compound	system	method	remark	segregation energy from the same defect in bulk TiSi2 (negative if bound) [eV]
diffusion of the interstitial O along the (131) twin boundary in C54 TiSi2	with a the shortest axis and c the longest	RPBE	not checked against measurements	-1.07